DFT results

## C substituting for Si at the coincidence interface of tetragonal MoSi2(110) with Ta-terminated WC-type TaN(0001), one solute atom per 0.71 nm², matched at 4:9 surface cells, rotated by 0.1°, TaN strained by 2.8% and 2.5%
DFT (r2SCAN) results
remark: not checked against measurements; an idealized interface, with no sites tried inside the TaN; the solute relaxes over 1 Å off that site
segregation energy from a substitutional site in bulk MoSi2 (negative if bound) (most stable site): -2.64 eV

## gas-phase dissociative electron attachment e⁻ + Pt(OH)(dmap) → Pt(OH)⁻ + dmap, dmap: 1-dimethylamino-2-propoxo
ωB97M-V//ωB97X-D3(BJ) results
remark: not checked against measurements
thermochemical threshold energy at 0 K: 2.36 eV